DFT results

With r2SCAN meta-GGA, we obtain for cubic CoEuH₆Na (F4̄3m) a formation energy per atom of -0.48 eV/atom.
Calculations on rhombohedral BaC₄Mn₃O₁₂ (R32) with r²SCAN+U yield a formation energy per atom of -1.99 eV/atom.
Calculations on tetragonal CCo₁₂Ge₄ (P4/mmm) with r2SCAN meta-GGA yield a formation energy per atom of 0.08 eV/atom.
Calculations on hexagonal Mg₃P₃Y (P6₃/mmc) with r2SCAN meta-GGA yield a formation energy per atom of -1.07 eV/atom.